4H-SiC | r2SCAN | low-frequency dielectric constant 10.0 [experiment: static permittivity 10 (4H, 298 K, undoped)]
GaAlGe2Si4Te2 (R3m) | HSE06 with spin-orbit coupling where it matters, over all directions | electron effective mass 0.43 mₑ
PbPtSe3 (Cmcm) | r2SCAN+rVV10 | G 25 GPa | Young's modulus E 66 GPa
MgAl3SiP5 (C2221) | r2SCAN+rVV10 | formation energy from the elements -0.63 eV/atom
HgTe (F-43m) | HSE06 | theoretical Eg 0.00 eV [experiment: band gap 0.0 eV (300 K)]
AlCr2Nb3O12 (P2/c) | PBEsol+U, of the electrons alone, at long wavelengths | refr. index 2.473 | refractive index anisotropy (Δn) 0.138
Y2ThRu6 (C2/m) | r2SCAN (remark: the magnetic order is undecided) | net spin moment 0.01 Bohr magnetons per atom
zinc-blende BeS (F-43m) | r2SCAN | net spin moment 0.00 Bohr magnetons per atom
MgNi (Pm-3m) | r2SCAN | formation energy from the elements -0.09 eV/atom
Nb3TeIBr3Cl3 (Cm) | r2SCAN | electronic dielectric permittivity εel (r2SCAN meta-GGA) 6.38
NF3(11-21) surface (P63mc) | r2SCAN+rVV10 | γ_surf 0.09 J/m2
LaCoTeO6 (P6322) | r2SCAN, Reuss's bound at 300 K | bulk modulus (Reuss bound) at 300 K calculated with r²SCAN 149.1 GPa
α-NaAlO2 (R-3m) | DD-RSH-CAM | theoretical Eg 9.13 eV
Mg3TaN3F (Pm-3m) | r2SCAN | formation energy from the elements -1.62 eV/atom
NaBiSe2 (R-3m) | r2SCAN | V/N 26.9 Å^3/atom
Ca2Ga2TeO8 (C2/m) | r2SCAN | G 54 GPa | Young's modulus E 140 GPa